First-principles data

## a free-standing (001) film of 10 cation layers cut from rutile (P42/mnm) TiO2, 2×2 cell, with 4 NH3 taken up on each face per 84 Å² cell
r²SCAN+rVV10 results
remark: not checked against measurements; these methods wrongly put other TiO2 phases below rutile
relative energy (bulk P42/mnm rutile plus free NH<sub>3</sub> at 0 K taken as zero): 189.1 meV per cation